Computed values

SevenNet-l3i5 (machine-learned potential) run on RuCo2Ni2 in C2/m finished: lowest optical-branch frequency at the BZ center (negative for an imaginary mode) = 113.0 cm⁻¹
MACE-MPA-0 (machine-learned potential) run on NbCo4Al5 in P4/mmm finished: lowest optical-branch frequency at the BZ center (negative for an imaginary mode) = 93.63 cm⁻¹